Computed values

DD-RSH-CAM predicts that S on N's site in Si2CN4 (Aea2) (on the 8b site with 1 C neighbours at a mean 1.21 Å) has a nearest-neighbour S–C distance, charge state +1 of 1.63 angstrom, a S displacement from the ideal lattice site, charge state +1 of 0.87 angstrom, a nearest-neighbour S–C distance, charge state 0 of 1.73 angstrom, a S displacement from the ideal lattice site, charge state 0 of 0.74 angstrom, a nearest-neighbour S–Si distance, charge state -1 of 1.99 angstrom and a S displacement from the ideal lattice site, charge state -1 of 0.80 angstrom.